DFT results

Cs3CdCl5 (space group I4/mcm, no. 140) | r2SCAN+rVV10 | Cs phonon band center 56 cm⁻¹ | Cd phonon band center 107 cm⁻¹ | Cl phonon band center 129 cm⁻¹